Calculated properties

| formula | case | functional | remark | quadrupole coupling C_Q of ⁶⁷Zn [MHz] | field-gradient asymmetry η |
|---|---|---|---|---|---|
| a-InGaZnO4 at a low density of 5.53 g/cm³ | Zn atom (bonded to 4 O; 3.67 Å from the defect) at an O vacancy (charge +2; the missing O was bonded to 2 In and 1 Zn; nearest metals In at 2.2 Å, In at 2.4 Å, Zn at 2.6 Å, Zn at 3.7 Å and Zn at 3.7 Å) | r2SCAN | such values missed their lab check; a learned potential made the glass | -21.1 | 0.64 |